Compound & Space group & System & Method & Remark & Result \\
\hline
ordered Sn0.3Ge0.4Si0.3 & Cm & neutral antisite Ge on the Sn sublattice (site 2 of 3), simulation box of 30 atoms & r2SCAN & - & average outward relaxation of the first-neighbor shell around the defect -0.134 Å; displacement d_max of the most displaced host atom 0.138 Å \\
Na2Ti2Sb2O & I4/mmm & Li substituting for Na, 1 in 10 & r2SCAN+rVV10 & doubtful: it includes the strain energy of another functional's geometry & energy of substitution -0.05 eV \\